We ran DFT-r2SCAN on TaV8Zr3 [R3m] and found that its net magnetization is 0.23 Bohr magnetons per atom. We ran DFT-r2SCAN on AcAl2AmO6 [P42/ncm] and found that its net magnetization is 0.60 Bohr magnetons per atom. We ran DFT-r2SCAN on BaCuF6 [R-3m] and found that its net magnetization is 0.12 Bohr magnetons per atom. We ran DFT-r2SCAN on CoLa4Zn [P21/m] and found that its net magnetization is 0.00 Bohr magnetons per atom. We ran r2SCAN+rVV10 on AgCl8K2Sn [P-1] and found that its net magnetization is 0.00 Bohr magnetons per atom. When CdFeO8Pa2 [I-4] is calculated with DFT-r2SCAN, the net magnetization is 0.00 Bohr magnetons per atom. We ran DFT-r2SCAN on Ti2Fe3 [I4/mmm] and found that its net magnetization is 0.74 Bohr magnetons per atom. When FeMnTe4 [P2/m] is calculated with r2SCAN+rVV10, the net magnetization is 0.90 Bohr magnetons per atom. We ran DFT-r2SCAN on Mn3S4 [P-1] and found that its net magnetization is 0.00 Bohr magnetons per atom. We ran DFT-r2SCAN on CaLiN3Np [P21/m] and found that its net magnetization is 0.00 Bohr magnetons per atom. When Rb3Zn2PdF9 [P-3m1] is calculated with DFT-r2SCAN, the net magnetization is 0.00 Bohr magnetons per atom. When Ba8Ga2Mg [Imm2] is calculated with DFT-r2SCAN, the net magnetization is 0.20 Bohr magnetons per atom. When BiLa4Sn2 [I-42d] is calculated with DFT-r2SCAN, the net magnetization is 0.11 Bohr magnetons per atom. We ran DFT-r2SCAN on AuPd4Rh [C2/m] and found that its net magnetization is 0.45 Bohr magnetons per atom. We ran r2SCAN+rVV10 on RbU2Se5 [Immm] and found that its net magnetization is 0.00 Bohr magnetons per atom. When Na4O4V [P-1] is calculated with r2SCAN+U, the net magnetization is 0.00 Bohr magnetons per atom.